near-interfacial (V_O + H) defect in the a-Al2O3/bixbyite In2O3(001) heterostructure, 4.7 Å into the bixbyite In2O3 from interface 1 by DFT (r2SCAN) (remark: one site in one model; shallow levels aren't counted; the passivant doesn't stay bonded at the defect; its depth differs with its charge) -> stable charge with the Fermi level at the VBM of bixbyite In2O3 3 e, stable charge with the Fermi level at the CBM of bixbyite In2O3 1 e